Computed values

When the reaction N2H4(g) + H* → N2H3* + H2(g) (exchange with a surface group; the molecule's H atom bonds to the surface group's H atom, and the rest of the molecule stays on the surface) at a surface Al atom on (10-10) surface of AlN, otherwise clean (lateral cell size 1.23 nm²) is calculated with rev-vdW-DF2//r2SCAN+rVV10 (remark: not checked against measurements), the adsorption energy before reaction (negative if bound) is -2.68 eV, the reaction energy (from the separated reactants to the separated products) is -0.93 eV, the reaction energy (from the separated reactants to the adsorbed products, before desorption) is -1.15 eV and the desorption energy of the gaseous product is 0.22 eV.

When gaseous Ni(CH3C(O)O)Cp is calculated with ωB97X-D3(BJ), the dipole moment is 0.40 D.

When a Cl atom (in Cl3Si; bonded to Si; accepting 2 H bonds from N; one of 3 alike) of the adsorbed product of the step N-H* + SiCl4 → N-SiCl3* + HCl on TiN(111), with a full layer of NH in the places of the next N (coverage 1.08 per nm²) is calculated with PBEsol ΔSCF on r2SCAN+rVV10 geometries (remark: not checked against measurements; an idealized termination; the product may have lower forms), the core-level Cl 2p3/2 binding-energy shift (relative to Cl bonded to Si in gaseous SiCl4, after adding the adsorbate-free surface's work function) is -3.72 eV.

We ran rev-vdW-DF2 on the decomposition of adsorbed Al(acac) to adsorbed Al and adsorbed acac on the (111) surface of platinum (acac: acetylacetonate) and found that its Al-O distance in the transition state (breaking bond) is 2.58 Å, its magnitude of the transition state's imaginary frequency (rigid slab) is 125 cm-1, its net Bader charge on the adsorbate in the transition state is 1.15 e and its zero-point correction to the forward barrier is -0.08 eV.